{"compound": "rhombohedral lanthanum lutetium oxide(10-11)", "space_group": "R-3, #148", "system": "9.6 Å film", "method": "r²SCAN+D3(BJ)", "calculated smallest direct gap [eV]": 3.345, "measured": "bulk LaLuO3 (perovskite, Pnma): optical gap = 5.6 eV"}
{"compound": "trigonal Ru₂Ni₂Cu", "space_group": "P-3m1, #164", "method": "PET-OMat-S (machine-learned potential)", "volume [Å³ per atom]": 12.4}
{"compound": "trigonal Zr₂TaNbTe₈", "space_group": "P-3m1, #164", "system": "neutral Te vacancy (VTe) (site 3 of 4), 36-atom cell", "method": "r²SCAN+D3(BJ)", "density of states within about 0.4 eV of the Fermi level [states/eV per atom]": 0.541}
{"compound": "orthorhombic Ti₃Fe₄P₄", "space_group": "Immm, #71", "system": "Mn dopant on a Ti site (MnTi) (6-fold site), 1 in 9", "method": "GAM", "remark": "doubtful: it includes the strain energy of another functional's geometry", "substitution energy [eV]": 2.20}